First-principles data

[HSE06] Cs5TcO4F2 in Amm2: calculated electronic band gap = 2.44 eV